| Compound | Space group | Method | Magnetic moment [μB per atom] |
|---|---|---|---|
| HfSn2 | P6222 | r²SCAN+rVV10 | 0.0 |